First-principles data

AlSiP4 [P21/c] was studied in r2SCAN meta-GGA, where its magnetic moment per atom equals 0.00 μ_B/atom.
(HF)3(NF3) [P1] was studied in r²SCAN+rVV10, where its magnetic moment per atom equals 0.00 μ_B/atom.
Within HSE06 hybrid DFT, Li4(CN2)F2 [Pmna] is found to have a high-frequency relative permittivity of 2.29, a frequency of the softest optical mode at the Brillouin-zone center of 131 cm⁻¹ and a maximum zone-center phonon frequency with LO-TO splitting of 2121 cm⁻¹.
Within r²SCAN+rVV10, for the best-conducting or the mean polarisation, ThSiSe [I4/mmm] (remark: above a zero of ε1 at 1.41 eV that is too damped to count) is found to have a lowest plasmon excitation energy (polarization-averaged or polarized along the best-conducting direction) of 17.12 eV.
GaSiSe [R-3m] was studied in a calculation of effective masses (r²SCAN on HSE06+D3's structure, without spin-orbit coupling), where its average hole effective mass equals 0.27 m₀, its conduction-band density of states effective mass equals 1.13 m₀, its minimum directional electron effective mass equals 0.33 m₀, its maximum directional electron effective mass equals 0.33 m₀, its energy separation to the next conduction band at the CBM equals 0.54 eV and its density of states effective mass of holes mdh equals 0.47 m₀.
Within DFT (PBEsol), La2TeI2 [R-3m] is found to have a resistivity ρ at 300 K of 72.4 μΩ-cm.
anatase TiO2 was studied in r2SCAN meta-GGA, where its mean longitudinal optical phonon energy ħω_LO equals 97 meV.
InSnSeCl [Cmcm] was studied in vdW-DF3-opt2, where its magnetic moment per atom equals 0.00 μ_B/atom.